Calculated properties

LDA run on ordered BaCaSnAs₁.₅P₀.₅ in Cm (remark: doubtful: it includes the strain energy of another functional's geometry) finished: energy of mixing from BaCaSnAs2 and BaCaSnP2 in the Cmc21 structure = 6.560 meV/atom